Computed values

We ran LAK on r2SCAN geometries on a Ga atom (bonded to 4 O; 3.52 Å from the defect) at interstitial H (charge -1; as H on metal; nearest metals Zn at 1.7 Å, Ga at 1.7 Å, Zn at 2.9 Å, Zn at 3.0 Å and In at 3.3 Å) in amorphous 1:1:2 indium-gallium-zinc oxide (remark: such values missed their lab check; a learned potential made the glass; usually not the lowest form at this charge; includes a lasting rearrangement of the glass) and found that its quadrupole coupling C_Q of ⁷¹Ga is 7.6 MHz. We ran transition-state theory on r2SCAN+rVV10 on tricarbonyl(1,3-cyclohexadiene)ruthenium adsorbed on Mo (110), bare (supercell area 1.12 nm², p_gas = 10 Pa) and found that its log10 of the equilibrium fractional coverage by the intact molecule, ignoring reactions (250 °C) is 0.0. When MoO2Cl2 adsorbed on a full inhibitor layer of bis(dimethylamino)dimethylsilane (bound by SiMe2(NMe2)2 → SiC4H12N* + C2H6N*; 1.1 per nm²) on bare TiN(100) (1.78 nm² cell, gas at 10 Pa) is calculated with transition-state theory on optB88-vdW//r2SCAN+rVV10 (remark: not checked against measurements; with estimated vibrations), the log10 of the equilibrium fractional coverage by the intact molecule, ignoring reactions (400 °C) is 0.0. We ran optB88-vdW//rev-vdW-DF2 on SiF2 adsorbed on Co/Si-terminated CoSi2(110) (remark: the same calculation in rev-vdW-DF2 missed its lab check on binding energies) and found that its harmonic free energy of adsorption at 10 Pa (200 °C) is -0.61 eV, its harmonic free energy of adsorption at 10 Pa (300 °C) is -0.36 eV and its harmonic free energy of adsorption at 10 Pa (400 °C) is -0.12 eV. When the gas-phase reaction WOCl4 + SiH4 → W(O)HCl3 + SiH3Cl is calculated with transition-state theory on ωB97M(2)//PBE0-D3(BJ) (remark: not checked against measurements), the log10 of the rate per molecule in s⁻¹ under 100 Pa of the co-reactant (200 °C) is -5.8, the log10 of the rate per molecule in s⁻¹ under 100 Pa of the co-reactant (300 °C) is -4.3 and the log10 of the rate per molecule in s⁻¹ under 100 Pa of the co-reactant (400 °C) is -3.2. We ran DFT-HSE06 on an O atom (bonded to 4 Hf at 2.07 to 2.28 Å; 4.8 Å into the amorphous HfO2 from the interface at the Ga face (0001) of GaN) in a stack of HfO2 on GaN(0001) (remark: one small model of the interface) and found that its intrinsic-atomic-orbital (IAO) charge of O (ground state) is -0.76 e. When the TaBr⁻ + Cl dissociation channel of isolated TaClBr⁻ is calculated with ωB97M-V//ωB97X-D3(BJ) (remark: not checked against measurements; includes a large, rough spin-orbit shift; a ground state's spin is unsure), the dissociation energy at 0 K is 5.41 eV. When the decomposition of surface-bound CH3CHNHCH3 to surface-bound CH3CNHCH3 and hydrogen adatom on Ir(111) is calculated with RPBE//rev-vdW-DF2 (remark: not checked against measurements), the reaction energy (each species adsorbed separately) is -0.11 eV. We ran DFT-r2SCAN on a-In-Ga-Zn-O (In:Ga:Zn = 3:1:1) containing an F_i defect (fluorine incorporated as fluoride, bridging gallium (2.13 Å) and indium (2.13 Å), defect charge -1) (remark: a learned potential made the glass) and found that its highest harmonic wavenumber of the defect's atoms, with the host held is 371 cm-1 and its Bader charge of that F is -0.81 e. When the reaction Ni* + 2 Cl* + CH3COOH(g) → Ni vacancy + NiCl(CH3COO)(g) + HCl(g) at a top Ni atom (originally bonded to 5 Cl) on (10-14) surface of NiCl2 (periodic surface cell, 1.44 nm² in area) is calculated with HSE06-D3(BJ)//r2SCAN+rVV10 (remark: r2SCAN+rVV10 missed its lab check on which materials etch), the overall reaction energy per atom removed is 3.48 eV. When the surface reaction Rh(CH2CHCH2)2* → Rh(CH2CHCH2)(CH2CHCH)* + H* on the Si-terminated MnP-type RhSi(011) surface (axes b < a < c) is calculated with rev-vdW-DF2 (remark: this method puts whole depositions too far uphill), the reaction energy (each species adsorbed separately) is -0.09 eV. We ran r2SCAN with semicore states on an O atom (bonded to 2 Ga and 2 Zn at 1.84 to 2.04 Å) in amorphous InGaZnO4 quenched at 270 K/ps (pristine structure from quench run 6) (remark: such values missed their lab check; a learned potential made the glass) and found that its quadrupole coupling C_Q of ¹⁷O is -3.19 MHz.